| compound | space group | case | functional | minimum O-Co distance [Å] |
|---|---|---|---|---|
| cobalt | Fm$\bar{3}$m, cubic | substitutional-interstitial Ru-O pair (Ru on the Co site), 108-site cell, pair distance 3.07 Å, 3 common host neighbours, O with 6 Co neighbours, moments parallel | r²SCAN | 1.93 |